Computed values

Within r²SCAN, intermetallic V₃IrRh (space group Cmmm) is found to have a density of states within about 0.4 eV of the Fermi level of 0.970 states/eV per atom and an energy of mixing from V3Rh2 and V3Ir2 in the I4/mmm structure of -5.925 meV/atom. Hg substituting for Ge in SnGe3Te4 (space group R3m) (1 in 12) was studied in DFT-LDA (remark: doubtful: it includes the strain energy of another functional's geometry), where its substitution energy equals 0.19 eV. Within GGA-PBEsol, Ru_Re in cesium rhenium oxide Cs₃ReO₄ (space group Imm2) (substitution level 1/4) is found to have a net spin moment of the cell of 1 μB and a largest spin moment on one atom of 0.488 μB. In_V (site 3 of 3) in vanadium sulfide V₅S₈ (space group C2/m) (substitution level 1/10) was studied in optB88-vdW, where its spin polarisation near the Fermi level equals 56.65 %, its net spin moment of the cell equals 15.2 μB and its largest spin moment on one atom equals 1.986 μB. Within HSE, a neutral Te vacancy (next to 1 Cd and 3 Hg) in Cd2Hg4Se3Te3 (space group Cm) (36-atom cell, from the pure elements) (remark: doubtful: it includes the strain energy of another functional's geometry) is found to have a formation energy of 1.70 eV. Within GGA-PBEsol, the (101) facet of titanium nickel silicide TiNi₂Si₃ (space group I4/mmm) (11.0-Å-thick slab) is found to have a surface energy of 2.07 J/m². Cd_Au in intermetallic BaMg₂Au (space group R3m) (substitution level 1/8) was studied in r²SCAN (remark: doubtful), where its substitution energy equals 1.23 eV. Cd substituting for In (site 1 of 3) in IrIn6 (space group P4/mmm) (1 in 24) was studied in PET-MAD-S 1.6 (machine-learned potential), where its substitution energy equals 0.02 eV. Within mBEEF, Pt5Se7Te3 (space group Cm) (remark: doubtful: it includes the strain energy of another functional's geometry) is found to have a formation energy of -0.38 eV per atom. Within r²SCAN, neutral V_Sb (site 1 of 3) in strontium calcium palladium antimonide Sr₂CaPd₃Sb₄ (space group P4̄m2) (30-atom supercell, elemental reference states) is found to have a formation energy of 1.01 eV. A neutral Ga-on-In antisite (site 1 of 2) in Sc3In3Ga2N8 (space group C2/m) (48-atom cell) was studied in evGW0@r2SCAN, where its theoretical widest gap near the Fermi level equals 2.240 eV and its theoretical gap between filled and empty levels equals 2.240 eV. Within MACE-MPA-0 (machine-learned potential), the scandium oxide Sc₄O₅ (space group I4/m) is found to have an elastic constant C44 of 62.97 GPa, a Poisson's ratio (Hill average) of 0.252, a longitudinal speed of sound in a polycrystal of 7.421 km/s, a transverse speed of sound in a polycrystal of 4.274 km/s and an elastic Debye temperature of 616.0 K. intermetallic CoCu₂Al₄ (space group R3̄m) was studied in SCAN+rVV10, where its density of states within about 0.4 eV of the Fermi level equals 0.384 states/eV per atom, its spin polarisation near the Fermi level equals -19.88 % and its largest spin moment on one atom equals 0.986 μB. the copper oxide Cu₂O₃ (space group Fdd2) was studied in GGA-PBEsol, where its theoretical smallest direct gap equals 0.153 eV. Pt₂TaS₂Se₄ (space group Cm) was studied in HISS, where its density of states within about 0.2 eV of the Fermi level equals 0.340 states/eV per atom. Within r²SCAN, the (100) facet of mercury sulfide HgS (space group Pmn2₁) (9.6-Å-thick slab) is found to have an ionization energy of 5.64 eV. Experimentally, HgS (phase not stated) has an ionisation energy of 5.9 eV (photoelectric threshold). Within r²SCAN, the (110) facet of intermetallic Y₄RuPt₃ (space group P4/mmm) (9.7-Å-thick slab) is found to have a mean distance to the nearest neighbour of 2.863 Å, a distance between the film's outermost nuclei of 7.422 Å and a shortest distance between two atoms of 2.741 Å. A neutral Si-on-S antisite in Sc3SiS2 (space group Immm) (30-atom cell) was studied in SOGGA, where its density of states within about 0.4 eV of the Fermi level equals 0.284 states/eV per atom. Within GGA-PBEsol, SnCdAg₂S₂Se₂ (space group C2) (remark: doubtful) is found to have a theoretical widest gap near the Fermi level of 0.249 eV. Within rVV10, Bi₄SSeTe₄ (space group Cm) is found to have a formation energy of -0.27 eV per atom. Within GGA-PBEsol, the magnesium calcium oxide MgCaO₂ (space group Pmmn) is found to have a volume of 11.5 Å³ per atom. Within PBEsol+U, Ga_Co in CoB₂O₄ (space group C2/c) (25% Ga doping) (remark: not the ground state) is found to have a net spin moment of the cell of 8 μB and a largest spin moment on one atom of 2.538 μB. Sb substituting for S (site 3 of 3) in TiPtS3Se (space group P3m1) (1 in 12) was studied in HSE06+D3(BJ), where its substitution energy equals 2.31 eV. the magnesium gold germanide Mg₅Au₄Ge (space group P4/mmm) was studied in r²SCAN (remark: doubtful), where its density of states within about 0.4 eV of the Fermi level equals 0.254 states/eV per atom. Ni_Co in intermetallic Ru₂CoCu₂Al₅ (space group P4mm) (substitution level 1/4) was studied in r²SCAN, where its substitution energy equals -0.39 eV. Within r²SCAN, neutral Si_Co (next to 3 Ge, 8 Ni and 2 Si) in Ni₆Co₂SiGe₃ (space group Pm) (24-atom supercell, elemental reference states) is found to have a formation energy of 1.14 eV. Within HSE, Y2C electride (space group R-3m) is found to have a theoretical band gap of 0.00 eV. In experiments on it, the band gap is 0 eV (metallic, no gap). A neutral N interstitial in Ti4SiN2 (space group Cmcm) (42-atom cell, from the pure elements) was studied in vdW-DF-cx (remark: doubtful: it includes the strain energy of another functional's geometry), where its formation energy equals -1.27 eV. Within HSE, a sheet of tin platinum selenide Sn₂PtSe₆ (space group P3̄1m) (2 monolayers) is found to have an electron affinity of 4.51 eV. Neutral V_O (6-fold site) in strontium niobium oxide Sr₆NbO₈ (space group Fm3̄m) (30-atom host supercell) was studied in r²SCAN, where its mean outward shift of the defect site's first shell of neighbours equals 0.040 Å and its largest shift of a host atom equals 0.046 Å. The (112̄0) facet of intermetallic BaAg₂ (space group P6/mmm) (9.6-Å-thick slab) was studied in HSE12, where its theoretical band gap equals 0.00 eV. Within HSE, the cadmium mercury zinc telluride CdHg₂ZnTe₄ (space group P4̄m2) is found to have a theoretical widest gap near the Fermi level of 0.760 eV and a theoretical gap between filled and empty levels of 0.760 eV.